Simulation summary

Tl3Cd2Cl7 in I4/mmm
functional: optB88-vdW
elastic stiffness c33: 49.06 GPa
elastic stiffness c44: 3.96 GPa
ν (Hill average): 0.365
speed of sound (longitudinal, polycrystalline): 2.800 km s⁻¹
polycrystalline shear wave velocity: 1.292 km s⁻¹
θ_D^el: 139.6 K

CsCl-type RhIn, +1.6% isotropic strain within the (110) plane
functional: GGA-PBEsol
density of states within about 0.2 eV of the Fermi energy: 0.576 states/eV per atom
⟨v_F⟩: 4.146 10⁵ m/s
energy relative to the unstrained structure: 5.432 meV/atom
average of the two in-plane principal stresses (tension taken as positive): 3.333 GPa

KNi2Se2 in I4/mmm, at a pressure of 4 GPa
functional: PBEsol+DMFT
max. long-lived d moment (PM state): 0.211 μ_B
largest instantaneous d-electron local moment: 1.043 μ_B
ratio of the quasiparticle effective mass to the band mass: 1.641

Ba2SrIn in P4mm
functional: r²SCAN
enthalpy of formation: -0.27 eV/atom